Calculated properties

Crystal & Case & Method & Remark & I–H bond length in the adsorbate [Å] \\
\hline
HI adsorbed on Si-terminated NiSi$_{2}$(111) precovered with 6.9 I per nm² & 1.15 nm² cell & rev-vdW-DF2 & an adsorbed state may be short-lived & 1.64 \\